According to r2SCAN+rVV10, a (100)-oriented O4PbSi surface in I41/amd has an ionization energy of 8.0 eV.
According to r2SCAN+rVV10, a (001)-oriented BaF4Tl2 surface in I4/mmm has an ionization energy of 5.7 eV.
At the r2SCAN+rVV10 level, a (0001)-oriented Cl6Li2Pt surface in P-31m shows an ionization energy of 7.8 eV.
At the r2SCAN+rVV10 level, a (0001)-oriented As3Ce2Na2Rh surface in P63/mmc shows an ionization energy of 2.2 eV.
At the r2SCAN+D4 level, a (001)-oriented ClHf2IN2 surface in P21/m shows an ionization energy of 5.9 eV.
According to r2SCAN+rVV10, the (010) surface of Lu3SbSe6 in C2/c has an ionization energy of 5.7 eV.
At the r2SCAN+rVV10 level, the (100) surface of GaSbO4 in Cmmm shows an ionization energy of 8.1 eV.
According to r2SCAN+rVV10, a (0001)-oriented BeK4P2 surface in R-3m has an ionization energy of 2.4 eV.